| Crystal | Case | Theory | Remark | Ga 1s binding energy shift in the initial-state approximation, relative to the Ga mean in the pristine film [eV] | Initial-state chemical shift of the Ga 1s XPS binding energy from the same atom's defect-free value [eV] |
|---|---|---|---|---|---|
| underdense amorphous InGaZnO<sub>4</sub> of density 5.24 g/cm³ | Ga atom (bonded to 5 O; 3.53 Å from the defect) at an O vacancy holding one H (charge -1; as H on metal; the missing O was bonded to 1 Ga and 2 Zn; nearest metals Zn at 1.3 Å, Zn at 1.6 Å, Ga at 1.7 Å, In at 3.1 Å and Zn at 3.5 Å) | DFT (r2SCAN) | not checked against measurements; a learned potential made the glass; metals trap two of the electrons, and in HSE06 such forms are almost never as stable as charge +1; without the cell's charged background, about 0.2 eV higher per unit of positive charge; with the core hole its sign may differ | -0.12 | -0.10 |